DFT results

[r2SCAN+rVV10//rev-vdW-DF2] reaction Rh(acac)(cod)(g) + 3/4 CH3CH2OH(g) → Rh(s) + 7/4 CH2CO(g) + 5 C2H4(g) + CO(g), acac: acetylacetonate, cod: 1,5-cyclooctadiene (remark: this method missed its lab check, putting depositions too far uphill): electronic reaction energy ΔEr = 7.12 eV, ΔG_rxn (200 °C, each gas at 1 bar) = 1.48 eV, ΔG_rxn (300 °C, each gas at 1 bar) = 0.44 eV, ΔG_rxn (400 °C, each gas at 1 bar) = -0.59 eV
[ωB97M-V/SMD//B3LYP-D4 with no outer waters] [MoO₃(C₉H₆NO)(H₂O)]⁻ dissolved in water, distorted octahedral, singlet, ligand bound by 1 phenolic O and 1 ring N; ligand, in any protonation state: 8-hydroxyquinolinate: HOMO energy = -7.917 eV, LUMO energy (may be a diffuse state) = 0.017 eV, ΔG_solv (implicit solvent) = -344.4 kJ mol⁻¹, dipole moment relative to the centre of mass = 20.11 D
[r2SCAN] In2O3 (Ia-3) with Y on 3.12% of the In sites (9.5×10²⁰ cm⁻³), periodic array of neutral dopants, site beside 6 O, at the undoped r2SCAN lattice, site symmetry 2, no spin-orbit coupling (remark: not checked against measurements; another form is close in energy, and other methods may prefer it): doped-to-undoped conduction band velocity ratio at the filling level for one electron per dopant, corrected for supercell band folding = 0.98, retained spectral weight (unfolded conduction band, at the level for 1 electron/dopant) = 97 %, projection of the conduction band onto Y atoms at the Fermi energy for one electron per dopant atom = 0.5 %, contribution of the replaced host atom to the conduction band before doping, at the Fermi level for one electron per dopant = 1.7 %
[rev-vdW-DF2//r2SCAN+rVV10] Nb(110) with its terrace covered by 0.8 Br per nm², etch step *Nb + *Br → NbBr(g) (the Nb is an adatom, and takes Br from the terrace), cell area 1.23 nm² (remark: not checked against measurements; its electronic state is in doubt; the saddle may be that of another motion): activation energy Ea = 0.40 eV, reverse barrier from the adsorbed products = 0.25 eV
[one-shot HSE06 on r2SCAN+rVV10 orbitals and geometries] freestanding (101)-oriented Hf₀.₅Zr₀.₅O₂ thin film 8 cation layers thick, cut from the ferroelectric orthorhombic Pca2_1 phase, polarization along c, Hf and Zr on alternating planes, (1×2) surface cell of 74 Å² with 3 OH⁻ bound to the positive side and 3 H⁺ to the negative side (remark: not checked against measurements; sensitive to the arrangement of H; the k-mesh can miss a band edge): ionization energy at the positive polar face = 6.92 eV, ionization energy of the negative polar surface = 5.91 eV, electron affinity (EA) on the face with positive polarisation charge = 2.32 eV, P− surface electron affinity = 1.30 eV, calculated band-gap energy (counting any surface states) = 4.6 eV
[r2SCAN ΔSCF] a-InGaZnO₄ (cooling rate 3 K/ps), In atom (with a share of the trapped electrons; neighbours O at 2.09, 2.11, 2.14 and 2.33 Å; nearest metal Ga at 2.63 Å; 1.98 Å from the defect) at an O vacancy holding one H (charge -1; as H on metal; the missing O was bonded to 2 In, 1 Ga and 1 Zn; nearest metals Zn at 1.7 Å, Ga at 1.7 Å, In at 2.0 Å, In at 2.3 Å and Zn at 3.2 Å) (remark: not checked against measurements; a learned potential made the glass; it may ionize in a larger cell; metals trap two of the electrons, and in HSE06 such forms are almost never as stable as charge +1; without the cell's charged background, about 0.2 eV higher per unit of positive charge): In 3d core-level shift (CLS) from the mean In binding energy in the pristine film = -0.50 eV
[r2SCAN-D4/SMD//B3LYP-D4] aqueous cleavage of the Si-H bond of Si(OSiH3)3-H (a cluster model of silicon's native oxide) by F⁻, explicit solvation by 3 further H2O, 1 mol dm⁻³ etchant, by an associative mechanism (remark: this method missed its lab check): ΔG of the reactant complex vs. separated reactants (25 °C) = 42.0 kJ mol⁻¹, ΔG(INT) vs. separated reactants (adduct, 25 °C) = 25.0 kJ mol⁻¹, Gibbs energy of the second transition state relative to the separated reactants (Si-O forms, Si-H breaks and 2 H transfers, 25 °C) = 63.8 kJ/mol, product-complex free energy at 25 °C, referenced to the free reactants = -64.8 kJ mol⁻¹
[r2SCAN] an In dangling bond (backed by two As and one O) with added H near the interface of HfO2 on In-terminated InAs(001), 0.2 Å into the InAs from interface 1, the upper cation-terminated (001) face of InAs against HfO2 (remark: one site in one model; a lower structure may be missing; not checked against measurements): binding energy of H relative to a free H atom (positive if bound), charge state 0 before and after binding = 2.64 eV, binding energy (BE) relative to gas-phase atomic H (EF − E_VBM = 0 in InAs, positive means bound) = 1.91 eV, energy cost of removing the bound H as a free atom with EF at mid-gap of InAs = 1.91 eV, BE w.r.t. free H atom (positive = bound, EF at InAs CB edge) = 1.91 eV
[PBE0-D3(BJ)//ωB97X-D3(BJ)] the gas-phase dissociative ionization e⁻ + Ru(CO)2 → Ru(CO)⁺ + CO + 2 e⁻ (remark: not checked against measurements): thermodynamic energy threshold E_thr at 0 K = 9.44 eV
[r2SCAN ΔSCF] (010)-oriented monoclinic ZrO₂ between two (001)-oriented TiN electrodes with O added at an areal density of 5.5 nm⁻², O atom (bonded to 1 Ti at 1.85 Å and 2 Zr at 2.11 to 2.29 Å; 1.1 Å from the defect's centre; 2.0 Å into the monoclinic ZrO2(010) from the electrode's outer plane) at an O vacancy (2.0 Å into the monoclinic ZrO2(010) from the electrode's outer plane) in a stack (remark: atoms' shifts narrowly missed their lab check; one small model of the interface; includes a wider rearrangement of the stack; atoms move off their sites; the defect has rebonded away from its first site): O 1s core-level shift relative to the same atom in the defect-free structure = 0.23 eV
[r2SCAN ΔSCF on r2SCAN+rVV10 geometries] clean NiSi(010) surface (indexed in Pnma with b as the shortest axis), C atom (in C4H10Al; bonded to 2 H, C and Al, and to Ni of the surface) of reacted AlEt3 (split into C4H10Al (on Ni) and C2H5 (on Si)), adsorbed at an areal density of 0.89/nm² (remark: not checked against measurements; the thin slab distorts; the surface is metastable, as it has a lower form; other products may be lower): core-level C 1s binding-energy shift (relative to C bonded to 2 H, C and Al in gaseous AlEt3, after adding the adsorbate-free surface's work function) = -0.97 eV, initial-state part of the C 1s shift (relative to C bonded to 2 H, C and Al in gaseous AlEt3, after adding the adsorbate-free surface's work function) = 1.58 eV, final-state (screening) part of the C 1s shift (relative to C bonded to 2 H, C and Al in gaseous AlEt3, after adding the adsorbate-free surface's work function) = -2.55 eV
[LDA] Lu-substituted wurtzite Al₀.₈₃Sc₀.₁₇N (8.33% cation-site substitution), unstressed, disorder represented by a single Al₃₆Sc₈Lu₄N₄₈ quasirandom cell: ε⊥(0) relative to c at fixed strain = 9.36, static dielectric tensor component ε33 at fixed strain = 12.40